{"formula": "orthorhombic MgPd2Zr", "sg": "Cmmm", "case": "+4.5% (100) biaxial strain", "xc": "LDA", "mean density of states in a window of roughly ±0.2 eV centred on EF [states/eV per atom]": 0.752}
{"formula": "Co2NiCu", "sg": "P4mm", "xc": "PET-OMat-S (machine-learned potential)", "C44 [GPa]": 121.1, "isotropic Poisson ratio (VRH)": 0.301, "polycrystalline longitudinal sound velocity [km s⁻¹]": 5.604, "aggregate shear-wave velocity VS [km s⁻¹]": 2.992, "θD from the mean sound velocity [K]": 446.7}
{"formula": "tetragonal Hf3Ir2Ru4Sc3", "sg": "P4/mmm", "xc": "PBEsol+DMFT", "maximum long-time d-shell magnetic moment in the paramagnetic phase [μB]": 0.000, "maximum equal-time d-shell moment [μB]": 1.433, "quasi-particle mass in units of the bare band mass": 1.034}
{"formula": "MnBeSe2", "sg": "P-4m2", "case": "spins parallel", "xc": "HSE06", "net magnetization [μB per atom]": 1.25}
{"formula": "orthorhombic ordered W0.5Mo0.5IrRu2", "sg": "Amm2", "case": "using the WMoIr2Co4 cell parameters", "xc": "HSE06", "computed E_gap [eV]": 0.00}
{"formula": "trigonal AgAl3Co2", "sg": "P3m1", "xc": "EAM (force field)", "C44 [GPa]": 36.11, "isotropic Poisson ratio (VRH)": 0.325, "polycrystalline longitudinal sound velocity [km s⁻¹]": 5.109, "aggregate shear-wave velocity VS [km s⁻¹]": 2.602, "θD from the mean sound velocity [K]": 352.9}
{"formula": "rhombohedral ordered Hf0.25Zr0.25Ti0.5N", "sg": "R3m", "case": "at a pressure of 3 GPa", "xc": "r²SCAN", "cell parameter a [Å]": 3.106, "lattice constant c [Å]": 30.37, "ρ [g cm⁻³]": 8.273, "mean nearest-neighbor separation [Å]": 2.177, "shortest Ti nearest-neighbour distance [Å]": 2.139, "distance from titanium to the furthest atom in its first coordination sphere [Å]": 2.181}
{"formula": "Pb2TiTaO6", "sg": "P4/mmm", "xc": "r²SCAN", "volume [Å³ per atom]": 12.9}